Calculated properties

## HfZrO4 (Pc), C on O's site next to C on O's site, polar orthorhombic phase, Hf and Zr in alternate (001) planes, charge -1, spin 1/2, on the O site with 2 Hf and 2 Zr at a mean 2.19 Å and the O site with 2 Hf and 2 Zr at a mean 2.19 Å, about C1 symmetry, nucleus: Hf with 6 O at 2.04 to 2.28 Å and 1 C at 2.48 Å, 3.55 Å from the atom with the most spin, mean of 2 alike
r2SCAN on HSE06 geometries results
remark: hardly checked against measurements for such a metal; this charge is never the stable one; the orbital term is left out, and may be large; the isotropic part lacks core polarization
isotropic ¹⁷⁷Hf hyperfine coupling a: 73.5 MHz
axial ¹⁷⁷Hf hyperfine coupling b (A∥ = a + 2b): 5.03 MHz

## monoclinic hafnium oxide, niobium at the hafnium position neighboring a native oxygen interstitial (Nb_Hf–O_i), charge 0, spin 1/2, about C1 symmetry, nucleus: Hf with 7 O at 2.05 to 2.26 Å, 3.12 Å from the atom with the most spin
HSE results
remark: this charge is never the stable one; the isotropic part lacks core polarization
isotropic ¹⁷⁷Hf hyperfine coupling a: -10.6 MHz
axial ¹⁷⁷Hf hyperfine coupling b (A∥ = a + 2b): -0.38 MHz